{"formula": "CClN", "sg": "Pmmn", "case": "on the lattice of CBrN", "xc": "r2SCAN+D3(BJ)", "remark": "doubtful", "m_e* [m_e]": 0.80}